## Sn<sub>5</sub>Pd (Fmmm)
DFT-LDA results
electronic density of states near the Fermi level (within about 0.4 eV): 0.463 states/eV per atom

## CrNb<sub>2</sub> (I4/mmm)
rVV10 results
electronic density of states near the Fermi level (within about 0.4 eV): 1.109 states/eV per atom

## ordered FeIrMnAl<sub>0.25</sub>Ga<sub>0.75</sub> (P-43m)
GGA-PBEsol results
electronic density of states near the Fermi level (within about 0.4 eV): 0.924 states/eV per atom
spin polarisation in the vicinity of the Fermi level: -16.45 %
largest atomic spin magnetic moment: 2.825 μ_B
magnetocrystalline anisotropy energy (MAE, easy axis positive): 0.000 meV per atom
MAE density (easy axis if positive): 0.000 MJ/m³
m<sub>L</sub> (most magnetic element): 0.050 μ_B

## ZnTi<sub>3</sub>CN (P-3m1)
HSE results
electronic density of states near the Fermi level (within about 0.4 eV): 0.311 states/eV per atom

## CuSbSe (P2<sub>1</sub>3)
GGA-PBEsol results
electronic density of states near the Fermi level (within about 0.4 eV): 0.460 states/eV per atom

## Al<sub>3</sub>Cu<sub>7</sub>Ag<sub>2</sub> (Imm2)
r2SCAN+D4 results
electronic density of states near the Fermi level (within about 0.4 eV): 0.274 states/eV per atom

## Cu<sub>2</sub>SrO<sub>3</sub> (Cmmm)
vdW-DF3-opt1 results
electronic density of states near the Fermi level (within about 0.4 eV): 0.303 states/eV per atom

## 1T-tantalum disulfide (P-3m1), substitutional Y on the Ta site (YTa), substituted fraction x = 1/9
GGA-PBEsol results
electronic density of states near the Fermi level (within about 0.4 eV): 0.440 states/eV per atom

## Ca3PtZn8 (R-3m), Cu substituting for Zn (6-fold site), 1 in 32
HISS results
electronic density of states near the Fermi level (within about 0.4 eV): 0.347 states/eV per atom

## Co<sub>4</sub>LaCaGe<sub>4</sub> (P4/mmm), substitutional Zr on the La site (ZrLa), substituted fraction x = 1/4
rMS-RPBEl results
electronic density of states near the Fermi level (within about 0.4 eV): 0.579 states/eV per atom

## HfZrN2 (P-6m2), W substituting for Hf, 1 in 9
GGA-PBEsol results
electronic density of states near the Fermi level (within about 0.4 eV): 0.275 states/eV per atom

## ordered Ge<sub>0.5</sub>Si<sub>3</sub>Sn<sub>0.5</sub>C<sub>3</sub> (Cm), neutral Si vacancy (VSi) (site 5 of 6), 28 atoms per supercell
r2SCAN+SOC results
electronic density of states near the Fermi level (within about 0.4 eV): 0.031 states/eV per atom